DFT results

- TaS in R-3m: r2SCAN+rVV10 rigidity modulus 39 GPa, Young's modulus (Y) 98 GPa
- trigonal NiHf2S4 in No. 164: r²SCAN magnetization M 0.00 μB per atom